Simulation summary

formula & symmetry & method & elastic shear modulus [GPa] & Young's modulus of elasticity [GPa] \\
\hline
MoO$_{5}$S & P2$_{1}$/m & r2SCAN+U & 42 & 105 \\
GaCd$_{2}$Ag$_{2}$AsSe$_{6}$ & Cm & r2SCAN & 13 & 35 \\
WTaN & P4/nmm & r2SCAN & 192 & 485 \\
Be$_{6}$GeO$_{8}$ & I-42m & r2SCAN & 126 & 309 \\
Zr$_{4}$Mg$_{3}$LiN$_{8}$ & P-4m2 & r2SCAN & 118 & 292 \\
RhMoO4 & Cmmm & r2SCAN+U & 105 & 279 \\
ScAl3N4 & Pmn21 & PBEsol & 83 & 217 \\
WO$_{3}$ (tungsten(VI) oxide) & P6 & r2SCAN & 47 & 119 \\
Al$_{2}$Re$_{4}$Nb$_{3}$ & I4/mmm & r2SCAN & 126 & 323 \\
Hg$_{2}$PbTe$_{4}$ & I-4 & r2SCAN+rVV10 & 13 & 33 \\
TiHfLa$_{2}$O$_{4}$N$_{2}$ & P2$_{1}$ & r2SCAN & 98 & 249 \\
CdV$_{2}$O$_{6}$ (cadmium metavanadate) & C2/m & r2SCAN+U & 29 & 70 \\